Q: What does DFT-r2SCAN give for GaPO<sub>4</sub>·H<sub>2</sub>O (C2/c, no. 15)?
A: The occupation n_4s per Ga atom is 0.5, the occupied Ga 4s band center relative to the valence band maximum is -7.56 eV, the occupation n_4p per Ga atom is 0.8, the occupied Ga 4p band center relative to the valence band maximum is -5.19 eV, the occupation n_1s per H atom is 0.4 and the occupied H 1s band center relative to the valence band maximum is -7.59 eV.

Task: estimate the DFT-r2SCAN result for ZrMoN<sub>2</sub> (Pnma, no. 62).
Answer: D(E<sub>F</sub>) 0.29 per eV per atom

Task: estimate the r2SCAN+rVV10 result for RbP<sub>2</sub>Po (P2<sub>1</sub>/m, no. 11).
Answer: volume per atom 31.1 Å^3/atom

Task: estimate the DFT-r2SCAN result for SrRh<sub>2</sub>Al<sub>2</sub> (P4/nmm, no. 129).
Answer: hyperbolic spectral bandwidth Δ(ħω) 0.00 eV and ⟨ε<sub>2</sub>^inter⟩ (800–2500 nm) 41